First-principles data

Q: What does RPBE on r²SCAN geometries give for an added Re atom in a-Ru80P20 (relaxed from the largest voids, mean over sites) (remark: not checked against measurements; a learned potential made the glass)?
A: The solution energy relative to bulk Re is 0.80 eV and the dissolution energy at the saddle point of the lowest-barrier hop, relative to bulk Re is 1.95 eV.

Task: estimate the transition-state theory on CCSD(T)//PBE0-D3(BJ) result for the gas-phase reaction FeCp2 + HF → FeCpF + CpH (remark: not checked against measurements; a large T1 diagnostic; the products need a change of spin; the barrier from the reactants' complex may be much higher).
Answer: common logarithm of the pseudo-unimolecular rate constant in s⁻¹ at 200 °C with the co-reactant at 100 Pa -20.8

Task: estimate the optB86b-vdW on r²SCAN geometries result for Ga migration by the vacancy mechanism in NbAl3 (I4/mmm) (on Al's site, paired with a vacancy of Al, rich limits set by the pure elements or spontaneous vacancies, ignoring other compounds) (remark: the same calculation in r2SCAN missed its lab check; diffusion in real samples may be far faster).
Answer: Q with thermal equilibrium vacancies (Nb-rich limit) 2.54 eV and Q with thermal equilibrium vacancies (Al-rich limit) 3.10 eV

Q: What does r²SCAN on HSE06 geometries give for Nb on Ga's site in beta-Ga2O3 (C2/m) (charge +1, spin 1/2, on the Ga site with 6 O at a mean 2.00 Å, about Cs symmetry, nucleus: O with 3 Ga at 1.88 to 2.08 Å and 1 Nb at 2.14 Å, 2.14 Å from the atom with the most spin, mean of 2 alike) (remark: in a test radical the isotropic part was over 25% off the all-electron value)?
A: The ¹⁷O isotropic hyperfine coupling constant is -4.68 MHz and the ¹⁷O dipolar hyperfine coupling T (A∥ = a_iso + 2T) is -2.32 MHz.

Task: estimate the HSE06 result for arsenic at the oxygen position in monoclinic HfO2 (threefold O site, charge +5, As relaxed off the site, like an interstitial beside a vacancy).
Answer: d(As–O) for the nearest O atom among the neighbours of As and of its original site 1.77 Å, radial force constant for the shortest As–O contact (counting O atoms neighbouring As or its unrelaxed site) 17.9 eV/Å², 2nd shortest As–O distance, counting neighbors of As and of its unrelaxed position 1.82 Å, longitudinal force constant between As and the 2nd nearest of the O atoms neighboring it or its starting site 13.2 eV/Å², As–O distance for the 3rd nearest O atom among the neighbors of As and of its initial site 1.88 Å and k_stretch(As–O) for the 3rd closest O to As among those adjacent to it or to its initial site 7.7 eV/Å²

Q: What does PBEsol give for the band of the bend of OH bonded to Hf and Si (one mode per cell) at the reacting site after the step O-HfBr3* + H2O → O-HfBr2(OH)* + HBr (earlier: HfBr4 binds at O-H and loses Br as HBr) on α-cristobalite SiO2(101) with 4.9 single silanols per nm² (1.6 nm² cell) (remark: not checked against measurements; the product may have lower forms; rough, from few k-points)?
A: The in-plane IR intensity per cell (x + y) is 260 km/mol.

Q: What does CCSD(T)//ωB97X-D3(BJ) give for e + AlF3(THF) → AlF3⁻ + THF (dissociative attachment, gas phase) (thf: tetrahydrofuran) (remark: not checked against measurements)?
A: The thermodynamic energy threshold E_thr at 0 K is 0.76 eV.

Task: estimate the B3LYP-D4/C-PCM with no outer waters result for [VO(C6H5O7)(OH)(H2O)]⁻(aq) (distorted octahedral, singlet, ligand bound by 1 alcohol O and 2 carboxyl O, protonated at carboxyl O; ligand, in any protonation state: citrate).
Answer: bond distance d(O–H) for the H with the most positive atomic charge 0.972 Å, zero-point energy (ZPE) 423.0 kJ mol⁻¹ and CN of V 6